Calculated properties

Calculations on the antipolar Pbca phase of HfO₂ with Pr substituted on 6.25% of the cation sites and 1.56% of the O sites vacant for charge compensation (fully relaxed, single Hf₃₀Pr₂O₆₃ SQS) with r2SCAN+rVV10 yield an effective coordination of Pr atoms of 7.0, a mean interatomic distance from Pr to its bonded neighbors of 2.377 Å, an effective coordination of Hf atoms of 6.6, a mean interatomic distance from Hf to its bonded neighbors of 2.129 Å, an effective coordination of O atoms of 3.3 and a mean interatomic distance from O to its bonded neighbors of 2.134 Å.